Calculated properties

Calculations on the recoil ejection of HfF from the surface of hydroxylated monoclinic HfO2(-111), with 2.3 terminal OH and 2.3 bridging OH per nm², then modified (OH replaced by F: 3.1 per nm²) (kick along the outward normal to the group HfF as a whole, which has 5 Hf-O and 1 Hf-F bonds to the surface and whose Hf lies 1.85 Å below the highest atom, 1.31 nm² cell at 0 K) with r²SCAN+rVV10 on r²SCAN geometries (remark: not checked against measurements) yield an energy cost of removing a neutral HfF group with both fragment and surface held rigid of 20.93 eV.
Calculations on the recoil ejection of F from the surface of Si0.5Ge0.5(100)-(2×1), with one H on each dimer atom, then modified (H replaced by F: 4.9 per nm²) (kick along the outward normal to the F atom, which has 1 F-Si bond to the surface and is outermost, 1.22 nm² cell at 0 K) with r²SCAN+rVV10 on r²SCAN geometries (remark: not checked against measurements) yield an unrelaxed removal energy of neutral F (all atoms fixed) of 6.74 eV.
Calculations on the recoil ejection of Si from the surface of Si(111):H (1 H per top Si) + 1.7 HF/nm² (kick along the outward normal to the Si atom and not to its ligands, which has 1 Si-Si, 2 Si-F and 1 Si-H bonds to the surface or its ligands and lies 0.65 Å below the highest atom, 1.15 nm² cell at 0 K) with RPBE on r²SCAN geometries (remark: the same calculation in r2SCAN missed its lab check on differences between elements' cohesive energies) yield an unrelaxed removal energy of neutral Si (all atoms fixed) of 13.98 eV.
Calculations on the recoil ejection of O from the surface of initially bare Cu(111), then modified (added O: 9.1 per nm²) (kick along the outward normal to the O atom, which has 4 O-Cu bonds to the surface and lies 1.45 Å below the highest atom, 0.66 nm² cell at 0 K) with r²SCAN+rVV10 on r²SCAN geometries (remark: the same calculation in r2SCAN missed its lab check on differences between elements' cohesive energies) yield an unrelaxed removal energy of neutral O (all atoms fixed) of 6.08 eV.
With RPBE on r²SCAN geometries, we obtain for the recoil ejection of TiCl from the surface of clean TiN(100) surface after addition of 8.4 Cl/nm² (TiCl launched as a whole along the outward normal, its Ti having 5 bonds to surface N and lying 2.21 Å below the outermost atom, 0.71 nm² surface cell, T = 0 K) (remark: not checked against measurements) an energy cost of removing a neutral TiCl group with both fragment and surface held rigid of 6.81 eV.